IrLiO3 (#51) was studied in r2SCAN, where its largest site-resolved magnetic moment equals 0.50 Bohr magnetons, its μ_0M_s equals 0.00 T, its absolute spin polarisation at the Fermi level equals 0.00 % and its energy of the lowest non-ferromagnetic order relative to the ferromagnetic state equals -11.8 meV per magnetic atom.
CCr4O32P8Sn3 (#8) was studied in r2SCAN+U (remark: the magnetic order is undecided), where its largest site-resolved magnetic moment equals 3.07 Bohr magnetons, its μ_0M_s equals 0.29 T and its energy of the lowest non-ferromagnetic order relative to the ferromagnetic state equals 0.0 meV per magnetic atom.
Co24Fe7Ge (#221) was studied in r2SCAN, where its largest site-resolved magnetic moment equals 2.93 Bohr magnetons, its μ_0M_s equals 2.03 T, its absolute spin polarisation at the Fermi level equals 55 % and its energy of the lowest non-ferromagnetic order relative to the ferromagnetic state equals 59 meV per magnetic atom.
niobium trisulfide (#11) was studied in r2SCAN+D4, where its largest site-resolved magnetic moment equals 0.30 Bohr magnetons, its μ_0M_s equals 0.00 T, its absolute spin polarisation at the Fermi level equals 0.00 % and its energy of the lowest non-ferromagnetic order relative to the ferromagnetic state equals -5 meV per magnetic atom.